Simulation summary

crystal, space group, case, functional, minimum I-Ni distance [Å], minimum I-Si distance [Å], I–vacancy distance (vacancy on the nearest ideal Ni site) [Å]
Ni3Si, Pm-3m, "I migration by the interstitial mechanism, at rest I takes a site of Si and pushes that atom out, at the highest saddle for diffusion in three dimensions, I next to 8 Ni and 2 Si, host Ni displaced off the lattice sites", DFT-r2SCAN, 2.19, 2.52, 1.06